Computed values

Task: estimate the PBEsol result for Hf on Rh's site at the 1/2⟨110⟩ edge dislocation in Rh (Fm-3m) (Burgers vector 1/2⟨110⟩, line along ⟨112⟩, glide plane (111), one defect per 9.3 Å of line).
Answer: distance from Hf to its nearest atom (in the bulk) 2.70 Å and Löwdin charge of Hf (in the bulk) 0.06 e

Q: What does r2SCAN+rVV10 give for the band of the antisymmetric deformation of CH3 bonded to Al (2 modes per cell) at the reacting site after the step AlMe2* → AlMe* + Me* (earlier: AlMe3 monomer dissociates at its bond to Me) on bare amorphous InGaZnO4 (1.2 nm² cell) (remark: such values missed their lab check in r2SCAN+rVV10; one small patch, and a learned potential made the glass; the product may have lower forms)?
A: The harmonic wavenumber (intensity-weighted mean) is 1448 cm-1 and the harmonic wavenumber with D in place of H is 1046 cm-1.

Task: estimate the PBE0-D3(BJ)/SMD//B3LYP-D4 result for acid hydrolysis of the Si–O bond in the SiO2 cluster model Si(OH)F2-OSiH3 by aqueous H3O⁺ (4 additional explicit H₂O, etchant at 1 mol L⁻¹, associative reaction path) (remark: this method missed its lab check; probably too high, as the hydronium must stay beside the bond).
Answer: Gibbs energy barrier at 25 °C (largest rise from the reactants or any minimum reached first) 61.7 kJ/mol and log10 of the Eyring rate per bond in s⁻¹ (25 °C, 1 mol/L of etchant) 2.0

Q: What does PBEsol give for the (3 3 -2)-oriented surface of MoSi2 (moly disilicide) (C11b structure, stepped surface near (110), unreconstructed, energetically favoured step termination (PBEsol, midpoint chemical potentials), edge atom of lowest coordination Si (5 neighbours), 1 more Si atom per period than stoichiometric) (remark: not checked against measurements)?
A: The surface energy (chemical potentials midway between the pure elements' limits) is 2.45 J/m².